First-principles data

Compound; Symmetry; System; Theory; Remark; ⟨ε_∞⟩; Orientationally averaged refractive index in the long-wavelength limit
Ca3Al2GaSi2NbO14; C2; -; r2SCAN+D3(BJ); -; 3.222; 1.795
barium tin sulfide Ba3SnS4; Pmm2; -; r²SCAN; doubtful; 5.963; 2.442
cesium potassium indium iodide Cs2KIn2I5; C2/m; -; PBEsol; -; 4.217; 2.054
HfTiN2O; I4mm; +0.8% biaxial strain in the (110) plane; PBEsol; doubtful; 7.388; 2.718